DFT results

K6MgTa2(PO4)6 (space group P-3), (0001) surface
functional: DD-RSH-CAM, as a correction to r²SCAN+rVV10
DD-RSH-CAM ionization potential: 8.19 eV
E_vac − E_CBM (DD-RSH-CAM): 0.15 eV